Simulation summary

In experiments on unstrained SiC (6H, P63mc), the hole mass is 1 m_e (single overall value). We ran mBEEF on 87R-silicon carbide (+2.4% biaxial strain in the (0001) plane, other dimensions held) (remark: doubtful: the result may have an error that comes from the set-up or the analysis) and found that its hole conductivity effective mass (directional harmonic mean) is 0.536 mₑ.
When Sb₂Si₃S₉ [P6₃/m] (+2% biaxial strain in the (0001) plane, other dimensions held) is calculated with DD-PBE0, the theoretical E_g is 2.93 eV.
When MoMnAs [P4̄3m] (+1.5% uniaxial strain along [110]) is calculated with r2SCAN meta-GGA, the density of states within about 0.4 eV of the Fermi energy is 0.403 states/eV per atom, the strain energy is 2.057 meV/atom and the tension-positive uniaxial stress is 2.879 GPa.
When Co₂Pt₃Ni₂ [R3m] is calculated with EAM (force field), the elastic stiffness constant C44 is 61.22 GPa, the Hill-averaged Poisson ratio is 0.358, the speed of sound (longitudinal, polycrystalline) is 4.324 km s⁻¹, the transverse sound velocity v_t of the polycrystalline aggregate is 2.033 km s⁻¹ and the Debye characteristic temperature from elastic data is 291.5 K.